## monoclinic C14H8Se2 in P21/c
rVV10 results
bulk modulus: 13 GPa

## trigonal Pd2Se6Te in P-31m
GGA-PBEsol results
shear modulus (Hill average): 27.02 GPa
Young's modulus (Hill average): 72.28 GPa
elastic constant C11: 124.7 GPa
elastic constant C12: 56.44 GPa
elastic constant C13: 60.69 GPa
elastic constant C33: 79.88 GPa

## tetragonal CoGeNi2 in P4/mmm
GGA-PBEsol results
density: 9.476 g/cm³
mean distance to the nearest neighbour: 2.462 Å
lattice constant a: 3.481 Å
lattice constant c: 3.600 Å
mean distance from the Ge site to its 12 nearest neighbours: 2.490 Å

## ZrSiS4 in I41/amd
HSE results
lattice constant a: 8.303 Å
lattice constant c: 7.325 Å
density: 3.256 g/cm³
mean distance to the nearest neighbour: 2.200 Å
shortest distance from S to its first shell of neighbours: 2.110 Å
longest distance from S to its first shell of neighbours: 2.110 Å

## tetragonal HgMg3N2O in P4/mmm
TM results
volume: 11.8 Å³ per atom

## tetragonal AuNb8 in I4/mmm, under biaxial strain of +1% in the (001) plane
OFR2 results
density of states within about 0.2 eV of the Fermi level: 0.906 states/eV per atom

## orthorhombic Hf3InP in Cmcm
MACE-MPA-0 (machine-learned potential) results
volume: 20.7 Å³ per atom

## cubic K2NbO6Ru in Fm-3m
r2SCAN+SOC results
density of states within about 0.2 eV of the Fermi level: 0.518 states/eV per atom